face-centered cubic Ir, diffusion of the Ag_Ir-V_Ir complex, path: the lowest for long-range travel | DFT (r2SCAN) (remark: the same calculation in PBEsol missed its lab check) | lowest principal value of the saddle's elastic dipole less the ground state's orientation average (positive if it expands the crystal) -2.5 eV | middle principal value of the saddle's elastic dipole less the ground state's orientation average (positive if it expands the crystal) 6.8 eV | highest principal value of the saddle's elastic dipole less the ground state's orientation average (positive if it expands the crystal) 20.4 eV